Q: What does BEEF-vdW on rev-vdW-DF2 geometries give for an ordered monolayer of C6H6O (R-OH → RO* + H*, R = phenyl, H* on a surface anion) on bare tetragonal SrTiO3(001), TiO2-ended (molecular coverage 4.95 nm⁻², 3 per periodic cell) (remark: this kind of calculation missed its lab check; such changes were mostly too negative)?
A: The change in work function on coating (the step in the vacuum level, with no band bending) is -0.45 eV.

Q: What does optB88-vdW on rev-vdW-DF2 geometries give for an ordered monolayer of the phosphonic acid C11H25O3P (R-PO(OH)2 → RPO3H* + ½ H2, R = undecyl) on bare Ta(110) (3.72 molecules per nm², 2 per cell) (remark: this kind of calculation missed its lab check; such changes were mostly too negative; noisy by about 0.05 eV)?
A: The change in work function on coating is -2.34 eV.

Q: What does r²SCAN+rVV10 on rev-vdW-DF2 geometries give for an ordered monolayer of the alkyne C6H10 (Si-H* + R-C≡CH → Si-CH=CHR*, R = butyl) on H-terminated Si(110) (one H per surface Si atom) (molecular coverage 4.79 nm⁻², 2 per periodic cell) (remark: this kind of calculation missed its lab check; such changes were mostly too negative)?
A: The change in work function on coating (the step in the vacuum level, with no band bending) is -1.12 eV.

Q: What does r²SCAN+rVV10 on rev-vdW-DF2 geometries give for an ordered monolayer of the carboxylic acid C12H24O3 (R-COOH → RCOO* + ½ H2, R = 11-hydroxyundecyl) on clean Rh(111) (molecular coverage 4.02 nm⁻², 1 per periodic cell) (remark: this kind of calculation missed its lab check; such changes were mostly too negative)?
A: The change in work function on coating is -1.88 eV.